DFT-HSE06 gives a neutral O vacancy (site 3 of 4) in SiP2O7 (P21/c) (40-atom cell) a largest host-atom relaxation distance of 0.236 angstrom.
DFT-r2SCAN gives a neutral Cu interstitial in ScCu4Ga3O8 (P2/m) (32-atom cell) a largest host-atom relaxation distance of 0.305 angstrom.
DFT-r2SCAN gives neutral interstitial K in rhombohedral K3Ag3Sb2 (R-3m) (32-atom cell) a largest host-atom relaxation distance of 1.490 angstrom.
DFT-r2SCAN predicts that a neutral interstitial O atom in rhombohedral In4Al3P7 (R3m) (42-atom cell) has a largest host-atom relaxation distance of 0.404 angstrom.
DFT-r2SCAN gives neutral interstitial W in cubic SrW4O12 (Im-3m) (34-atom cell) (remark: doubtful: the cell's symmetry or starting geometry may have kept it from a lower structure) a largest host-atom relaxation distance of 0.431 angstrom.
DFT-r2SCAN predicts that a neutral Cu interstitial in BaNb2O6 (C2/m) (27-atom cell) has a largest host-atom relaxation distance of 0.661 angstrom.
DFT-r2SCAN predicts that neutral interstitial O in rhombohedral KTe3O6F (R-3) (44-atom cell) has a largest host-atom relaxation distance of 0.455 angstrom.
DFT-r2SCAN predicts that neutral interstitial N in trigonal Ga2Al4N5P (P3m1) (36-atom cell) has a largest host-atom relaxation distance of 0.945 angstrom.
DFT-r2SCAN predicts that a neutral interstitial F atom in rhombohedral ZnSnO3 (R32) (40-atom cell) has a largest host-atom relaxation distance of 0.275 angstrom.
DFT-r2SCAN gives a neutral Sr interstitial in SrIr2Zn (R-3m) (32-atom cell) a largest host-atom relaxation distance of 0.764 angstrom.
DFT-r2SCAN predicts that a neutral K interstitial in KTlAu2Te2 (P-3m1) (24-atom cell) has a largest host-atom relaxation distance of 0.917 angstrom.
DFT-PBEsol gives neutral interstitial O in trigonal BaPbOsO6 (P312) (27-atom cell) a largest host-atom relaxation distance of 0.773 angstrom.
DFT-r2SCAN predicts that a neutral interstitial O atom in rhombohedral Si7CGe6 (R3) (28-atom cell) has a largest host-atom relaxation distance of 0.514 angstrom.
DFT-PBEsol gives a neutral O monovacancy (next to 1 Pd) in monoclinic KGdPdO3 (C2/m) (36-atom cell) a largest host-atom relaxation distance of 0.523 angstrom.
DFT-HSE06 gives a neutral H interstitial in MgHf2O5 (Cmc21) (32-atom cell) a largest host-atom relaxation distance of 0.812 angstrom.
DFT-r2SCAN gives a neutral Cl monovacancy (site 1 of 2) in rhombohedral KYIn2Cl6 (R3) (30-atom cell) a largest host-atom relaxation distance of 0.847 angstrom.
DFT-r2SCAN gives neutral interstitial Au in orthorhombic MnAu14Ge (Amm2) (32-atom cell) a largest host-atom relaxation distance of 2.739 angstrom.
rVV10 predicts that a neutral Ti interstitial in TiSn4S10 (P-3m1) (45-atom cell) has a largest host-atom relaxation distance of 0.364 angstrom.
DFT-PBEsol predicts that a neutral interstitial H atom in hexagonal ScGaO3 (P6_3/mmc) (30-atom cell) has a largest host-atom relaxation distance of 0.498 angstrom.
DFT-r2SCAN predicts that neutral interstitial In in cubic YRuIn3 (Pm-3m) (30-atom cell) has a largest host-atom relaxation distance of 0.689 angstrom.
r²SCAN+D3(BJ) predicts that neutral interstitial S in triclinic HfSnPt2S8 (P1) (24-atom cell) has a largest host-atom relaxation distance of 1.068 angstrom.
DFT-r2SCAN predicts that neutral interstitial Y in triclinic Y8GaAl2 (P-1) (33-atom cell) has a largest host-atom relaxation distance of 3.050 angstrom.
DFT-r2SCAN predicts that a neutral N interstitial in Y6Sb5Se (C2/m) (36-atom cell) has a largest host-atom relaxation distance of 0.492 angstrom.
DFT-r2SCAN gives a neutral N interstitial in Ta4AlS8 (I-4m2) (26-atom cell) a largest host-atom relaxation distance of 0.748 angstrom.
DFT-r2SCAN gives a neutral H interstitial in Hf2AlN MAX phase (P63/mmc) (32-atom cell) a largest host-atom relaxation distance of 0.110 angstrom.
DFT-r2SCAN gives neutral interstitial S in monoclinic ordered La3AsSe0.5S1.5 (C2/m) (36-atom cell) a largest host-atom relaxation distance of 2.518 angstrom.
r²SCAN+D3(BJ) predicts that a neutral interstitial H atom in trigonal K2NbCl6 (P-3m1) (27-atom cell) has a largest host-atom relaxation distance of 0.343 angstrom.
DFT-PBEsol gives a neutral B monovacancy in orthorhombic Fe2PdAl2B2 (Cmmm) (35-atom cell) a largest host-atom relaxation distance of 0.135 angstrom.
DFT-PBEsol gives a neutral interstitial H atom in monoclinic Co5Pt7 (Cm) (36-atom cell) a largest host-atom relaxation distance of 0.067 angstrom.
r²SCAN+D3(BJ) predicts that neutral interstitial Li in tetragonal LiOH (P4/nmm) (48-atom cell) has a largest host-atom relaxation distance of 0.363 angstrom.
DFT-PBEsol predicts that a neutral N interstitial in CaFe2Al3 (Cmcm) (24-atom cell) has a largest host-atom relaxation distance of 0.324 angstrom.
DFT-r2SCAN gives a neutral interstitial O atom in rhombohedral YCuF6 (R-3) (32-atom cell) a largest host-atom relaxation distance of 1.149 angstrom.